Simulation summary

[HSE] bixbyite In2O3, N replacing O, charge 0, spin 1/2, about C1 symmetry, nucleus: In with 5 O at 2.10 to 2.21 Å and 1 N at 2.48 Å, 2.48 Å from the atom with the most spin (remark: the isotropic part lacks core polarization): smallest-magnitude principal value of the ¹¹⁵In hyperfine tensor = -158 MHz, A(¹¹⁵In) principal value (second largest in magnitude) = -207 MHz, principal ¹¹⁵In hyperfine coupling constant of largest magnitude = -208 MHz